DFT results

With DFT (r2SCAN), we obtain for SrTiGeO5 (P21/c) a formation energy per atom of -2.86 eV/atom.